harmonic transition-state theory on optB88-vdW//rev-vdW-DF2 run on elementary step CH₃F* + * → CH₃* + F* on CoSi₂(111) with Si termination (remark: the same calculation in rev-vdW-DF2 missed its lab check on barriers; only an estimate, as no saddle converged) finished: log10 of the forward rate constant in s⁻¹ (200 °C) = 9.5, log10 of the forward rate constant in s⁻¹ (300 °C) = 10.1, log10 of the forward rate constant in s⁻¹ (400 °C) = 10.5, log10 of the backward rate constant in s⁻¹ (300 °C, per site at unit coverages) = -5.1, log10 of the reaction probability per collision from the gas (300 °C) = -2.0
harmonic transition-state theory on RPBE//rev-vdW-DF2 run on isomerization of the cyclic adsorbate cyclo[CCCH₂CH₂CCCH₂CH]* to ring-opened CCH₂CH₂CCCH₂CHC* on Ru(0001) finished: log10 of the forward rate constant in s⁻¹ (200 °C) = 8.7, log10 of the forward rate constant in s⁻¹ (300 °C) = 9.4, log10 of the forward rate constant in s⁻¹ (400 °C) = 9.9, log10 of the backward rate constant in s⁻¹ (300 °C) = -0.4
harmonic transition-state theory on rev-vdW-DF2 run on SiH₃(a) → SiH₂(a) + H(a) on the Mo(111) facet (remark: this method missed its lab check on barriers) finished: log10 of the forward rate constant in s⁻¹ (200 °C) = 10.8, log10 of the forward rate constant in s⁻¹ (300 °C) = 11.3, log10 of the forward rate constant in s⁻¹ (400 °C) = 11.6, log10 of the backward rate constant in s⁻¹ (300 °C, per site at unit coverages) = 8.6
harmonic transition-state theory on optB88-vdW//rev-vdW-DF2 run on the reaction COH* → CO* + H* on Si-terminated NiSi2(111) (remark: the same calculation in rev-vdW-DF2 missed its lab check on barriers) finished: log10 of the forward rate constant in s⁻¹ (200 °C) = 8.8, log10 of the forward rate constant in s⁻¹ (300 °C) = 9.5, log10 of the forward rate constant in s⁻¹ (400 °C) = 10.0, log10 of the backward rate constant in s⁻¹ (300 °C, per site at unit coverages) = 1.2
harmonic transition-state theory on r²SCAN+rVV10//rev-vdW-DF2 run on the reaction CH2CH* → C2H2* + H* on Si-terminated MnP-type RhSi(011) (axes b < a < c) (remark: the same calculation in rev-vdW-DF2 missed its lab check on barriers) finished: log10 of the forward rate constant in s⁻¹ (200 °C) = 1.5, log10 of the forward rate constant in s⁻¹ (300 °C) = 3.2, log10 of the forward rate constant in s⁻¹ (400 °C) = 4.5, log10 of the backward rate constant in s⁻¹ (300 °C, per site at unit coverages) = 3.8
harmonic transition-state theory on r²SCAN+rVV10//rev-vdW-DF2 run on chlorine transfer from adsorbed SiCl₃CH₃ to the Si-terminated (101̄1) surface of hexagonal MoSi₂ to form adsorbed SiCl₂CH₃ (remark: the same calculation in rev-vdW-DF2 missed its lab check on barriers) finished: log10 of the forward rate constant in s⁻¹ (200 °C) = 1.6, log10 of the forward rate constant in s⁻¹ (300 °C) = 3.4, log10 of the forward rate constant in s⁻¹ (400 °C) = 4.7, log10 of the backward rate constant in s⁻¹ (300 °C, per site at unit coverages) = -3.0, log10 of the reaction probability per collision from the gas (300 °C) = -8.9
harmonic transition-state theory on RPBE//rev-vdW-DF2 run on elementary step cyclo[CH(SiCl₃)CHCHCHCH]_ads → Cp_ads + SiCl₃_ads at the cobalt/silicon-terminated CoSi(100) surface finished: log10 of the forward rate constant in s⁻¹ (200 °C) = -2.9, log10 of the forward rate constant in s⁻¹ (300 °C) = -0.2, log10 of the forward rate constant in s⁻¹ (400 °C) = 1.8, log10 of the backward rate constant in s⁻¹ (300 °C, per site at unit coverages) = -7.6, log10 of the reaction probability per collision from the gas (300 °C) = -19.0
harmonic transition-state theory on optB88-vdW//rev-vdW-DF2 run on reaction of adsorbed Mo(NH₃)F₅ to form adsorbed Mo(NH₂)(HF)F₄ at the molybdenum/nitrogen-terminated (001) face of beta-phase Mo₂N (remark: the same calculation in rev-vdW-DF2 missed its lab check on barriers; a reactant or product has no intact minimum; further bonds break past the saddle) finished: log10 of the forward rate constant in s⁻¹ (200 °C) = 7.6, log10 of the forward rate constant in s⁻¹ (300 °C) = 8.6, log10 of the forward rate constant in s⁻¹ (400 °C) = 9.3
harmonic transition-state theory on optB88-vdW//rev-vdW-DF2 run on elementary step SiI* + H* → HI* + Si* on NbSi₂(101̄2) with Si termination (remark: the same calculation in rev-vdW-DF2 missed its lab check on barriers; a pose with a barely broken bond is lower; the saddle is mainly another motion than the bond's breaking) finished: log10 of the forward rate constant in s⁻¹ (200 °C, per site at unit coverages) = -6.6, log10 of the forward rate constant in s⁻¹ (300 °C, per site at unit coverages) = -3.0, log10 of the forward rate constant in s⁻¹ (400 °C, per site at unit coverages) = -0.4
harmonic transition-state theory on RPBE//rev-vdW-DF2 run on splitting of Al(CH₃)₃* into Al(CH₃)₂* + CH₃* on the mixed aluminum/scandium-terminated Al₃Sc(111) surface finished: log10 of the forward rate constant in s⁻¹ (200 °C) = 8.8, log10 of the forward rate constant in s⁻¹ (300 °C) = 9.4, log10 of the forward rate constant in s⁻¹ (400 °C) = 9.8, log10 of the backward rate constant in s⁻¹ (300 °C, per site at unit coverages) = 7.4, log10 of the reaction probability per collision from the gas (300 °C) = -6.9
harmonic transition-state theory on rev-vdW-DF2 run on the reaction (Cp)* + O* → cyclo[CCHCHCHCH]* + OH* on Rh(211) (remark: this method missed its lab check on barriers) finished: log10 of the forward rate constant in s⁻¹ (200 °C, per site at unit coverages) = 1.2, log10 of the forward rate constant in s⁻¹ (300 °C, per site at unit coverages) = 3.2, log10 of the forward rate constant in s⁻¹ (400 °C, per site at unit coverages) = 4.7, log10 of the backward rate constant in s⁻¹ (300 °C, per site at unit coverages) = 2.6
harmonic transition-state theory on r²SCAN+rVV10//rev-vdW-DF2 run on reaction Ti(CH3C(CH2)CH3)(N(CH3)2)2Cl* → Ti(N(CH3)2)2Cl* + CH3C(CH2)CH3* on Al-terminated Al3Ti(110) (remark: the same calculation in rev-vdW-DF2 missed its lab check on barriers; may include the slab's own magnetism) finished: log10 of the forward rate constant in s⁻¹ (200 °C) = 9.4, log10 of the forward rate constant in s⁻¹ (300 °C) = 10.3, log10 of the forward rate constant in s⁻¹ (400 °C) = 10.9, log10 of the backward rate constant in s⁻¹ (300 °C, per site at unit coverages) = 3.3
harmonic transition-state theory on rev-vdW-DF2 run on the reaction Ir(acac)(CO)2* + O* → Ir(CO)2* + CH3C(O)2CHC(CH3)O* on Ir(211), acac: acetylacetonate (remark: this method missed its lab check on barriers; the saddle is only one stage's, and another may be higher; DFT didn't follow the whole path; the saddle is mainly another motion than the bond's breaking) finished: log10 of the forward rate constant in s⁻¹ (200 °C, per site at unit coverages) = -12.9, log10 of the forward rate constant in s⁻¹ (300 °C, per site at unit coverages) = -8.7, log10 of the forward rate constant in s⁻¹ (400 °C, per site at unit coverages) = -5.8, log10 of the backward rate constant in s⁻¹ (300 °C, per site at unit coverages) = -2.9
harmonic transition-state theory on RPBE//rev-vdW-DF2 run on TiI₄* → TiI₃* + I* on C49 TiSi₂(021) (Si-terminated, a < c < b setting) (remark: the surface itself rearranges; the saddle has no imaginary mode on a rigid slab; it probably has a faster way to split) finished: log10 of the forward rate constant in s⁻¹ (200 °C) = 12.3, log10 of the forward rate constant in s⁻¹ (300 °C) = 12.4, log10 of the forward rate constant in s⁻¹ (400 °C) = 12.5
harmonic transition-state theory on rev-vdW-DF2 run on WOI(a) → WO(a) + I(a) on the W(110) facet (remark: this method missed its lab check on barriers) finished: log10 of the forward rate constant in s⁻¹ (200 °C) = 9.6, log10 of the forward rate constant in s⁻¹ (300 °C) = 10.1, log10 of the forward rate constant in s⁻¹ (400 °C) = 10.4, log10 of the backward rate constant in s⁻¹ (300 °C, per site at unit coverages) = 12.7
harmonic transition-state theory on rev-vdW-DF2 run on the reaction C2H4* → 2 CH2* on Cu(111) (remark: this method missed its lab check on barriers; the saddle has no imaginary mode on a rigid slab) finished: log10 of the forward rate constant in s⁻¹ (200 °C) = -5.2, log10 of the forward rate constant in s⁻¹ (300 °C) = -2.1, log10 of the forward rate constant in s⁻¹ (400 °C) = 0.1, log10 of the backward rate constant in s⁻¹ (300 °C, per site at unit coverages) = 11.4, log10 of the reaction probability per collision from the gas (300 °C) = -14.3